Computed values

| Compound | Case | Theory | Effective coordination number of Tb | Mean bond length at Tb sites [angstrom] | Effective coordination number of Hf | Mean bond length at Hf sites [angstrom] | Effective coordination number of O | Mean bond length at O sites [angstrom] |
|---|---|---|---|---|---|---|---|---|
| non-polar orthorhombic (Pbcn) HfO2 with Tb on 6.25% of the cation sites and compensating vacancies on 1.56% of the O sites | stress-free, one quasi-random Hf30Tb2O63 cell | r2SCAN+rVV10 | 5.6 | 2.260 | 5.7 | 2.078 | 2.9 | 2.085 |